{"formula": "gaseous Zn(GeH3)Cl⁻", "case": "doublet, anion of: chloro(germyl)zinc", "xc": "ωB97X-D3(BJ)", "distance between the zinc and germanium atoms [angstrom]": 2.486, "distance between the zinc and chlorine atoms [angstrom]": 2.287, "bond angle ∠(Cl–Zn–Ge) [deg]": 118}